DFT results

Compound & Functional & Remark & Thermochemical reaction threshold ΔE(0 K) [eV] \\
\hline
gas-phase dissociative ionization e⁻ + AlMe(NMe2) → Al(NMe2) + CH3⁺ + 2 e⁻ & CCSD(T)//ωB97X-D3(BJ) & not checked against measurements & 11.44 \\